DFT results

When an O atom (neighbours In at 2.08 Å (which has 5 O), In at 2.11 Å (5 O), In at 2.14 Å (6 O)) in InGaZnO4 with an amorphous structure (quenched structure 4, no defects, broadening of 1 eV, energy axis shifted so the ZnO peak matches experiment) is calculated with r2SCAN with a full core hole (remark: such values missed their lab check; a learned potential made the glass), the onset of the O K-edge absorption (where the cross-section reaches 0.25 Mb) is 531.16 eV, the centroid of the O K-edge absorption (over 528 to 548 eV) is 538.00 eV, the peak energy of the O K-edge absorption (1st of 4 peaks) is 532.8 eV, the peak energy of the O K-edge absorption (2nd of 4 peaks) is 534.8 eV, the peak energy of the O K-edge absorption (3rd of 4 peaks) is 537.1 eV and the peak energy of the O K-edge absorption (4th of 4 peaks) is 542.2 eV.

We ran r2SCAN with half a core hole on an O atom (neighbours Ga at 1.83 Å (which has 4 O), Ga at 1.89 Å (4 O), Zn at 2.01 Å (4 O)) in amorphous multicomponent oxide with In, Ga and Zn cations in a mole ratio of 1:3:2 (quenched structure 4, no defects, broadening of 1 eV, energy axis shifted so the ZnO peak matches experiment) (remark: such values missed their lab check; a learned potential made the glass) and found that its onset of the O K-edge absorption (where the cross-section reaches 0.25 Mb) is 532.72 eV, its centroid of the O K-edge absorption (over 528 to 548 eV) is 539.09 eV, its peak energy of the O K-edge absorption (1st of 2 peaks) is 538.6 eV and its peak energy of the O K-edge absorption (2nd of 2 peaks) is 547.1 eV.

When an O atom (of a hydroxyl; neighbours Zn at 2.01 Å (which has 4 O), In at 2.22 Å (6 O), In at 2.37 Å (7 O); H at 0.967 Å; 0.97 Å from the defect) at interstitial H (charge +1; as a hydroxyl; nearest metals Zn at 2.3 Å, In at 2.6 Å, In at 2.7 Å, In at 2.9 Å and In at 2.9 Å) in amorphous multicomponent oxide with In, Ga and Zn cations in a mole ratio of 2:1:1 (broadening of 1 eV, energy axis shifted so the ZnO peak matches experiment) is calculated with LAK with a full core hole on r2SCAN geometries (remark: such values missed their lab check; a learned potential made the glass), the onset of the O K-edge absorption (where the cross-section reaches 0.25 Mb) is 533.15 eV, the centroid of the O K-edge absorption (over 528 to 548 eV) is 539.31 eV, the peak energy of the O K-edge absorption (1st of 4 peaks) is 535.3 eV, the peak energy of the O K-edge absorption (2nd of 4 peaks) is 540.0 eV, the peak energy of the O K-edge absorption (3rd of 4 peaks) is 542.0 eV and the peak energy of the O K-edge absorption (4th of 4 peaks) is 546.3 eV.

When an O atom (neighbours Zn at 1.87 Å (which has 4 O), Zn at 1.92 Å (4 O), In at 2.12 Å (5 O); 3.22 Å from the defect) at an O vacancy (charge +2; the missing O was bonded to 1 In, 1 Ga and 2 Zn; nearest metals Zn at 2.4 Å, Zn at 2.4 Å, Ga at 2.6 Å, Zn at 3.3 Å and Ga at 3.4 Å) in amorphous multicomponent oxide with In, Ga and Zn cations in a mole ratio of 1:1:2 (broadening of 1 eV, energy axis shifted so the ZnO peak matches experiment) is calculated with r2SCAN with half a core hole (remark: such values missed their lab check; a learned potential made the glass; includes a lasting rearrangement of the glass), the onset of the O K-edge absorption (where the cross-section reaches 0.25 Mb) is 530.98 eV, the centroid of the O K-edge absorption (over 528 to 548 eV) is 538.46 eV, the peak energy of the O K-edge absorption (1st of 3 peaks) is 534.5 eV, the peak energy of the O K-edge absorption (2nd of 3 peaks) is 537.0 eV and the peak energy of the O K-edge absorption (3rd of 3 peaks) is 539.4 eV.

When an O atom (of a hydroxyl; neighbours Ga at 1.95 Å (which has 5 O), Ga at 1.96 Å (5 O); H at 0.975 Å; 0.98 Å from the defect) at interstitial H (charge +1; as a hydroxyl; nearest metals Ga at 2.3 Å, Ga at 2.4 Å, Ga at 2.5 Å, Ga at 2.7 Å and Ga at 3.1 Å) in Ga2O3 with an amorphous structure (broadening of 1 eV, energy axis shifted so the ZnO peak matches experiment) is calculated with r2SCAN with a full core hole (remark: such values missed their lab check; a learned potential made the glass), the onset of the O K-edge absorption (where the cross-section reaches 0.25 Mb) is 534.20 eV, the centroid of the O K-edge absorption (over 528 to 548 eV) is 539.72 eV, the peak energy of the O K-edge absorption (1st of 2 peaks) is 536.0 eV and the peak energy of the O K-edge absorption (2nd of 2 peaks) is 539.1 eV.

When an O atom (neighbours In at 2.11 Å (which has 6 O), In at 2.13 Å (6 O), In at 2.14 Å (6 O), In at 2.40 Å (6 O)) in amorphous multicomponent oxide with In, Ga and Zn cations in a mole ratio of 3:1:1 (quenched structure 3, no defects, broadening of 1 eV, energy axis shifted so the ZnO peak matches experiment) is calculated with r2SCAN with half a core hole (remark: such values missed their lab check; a learned potential made the glass), the onset of the O K-edge absorption (where the cross-section reaches 0.25 Mb) is 531.40 eV, the centroid of the O K-edge absorption (over 528 to 548 eV) is 538.45 eV, the peak energy of the O K-edge absorption (1st of 2 peaks) is 533.5 eV and the peak energy of the O K-edge absorption (2nd of 2 peaks) is 539.1 eV.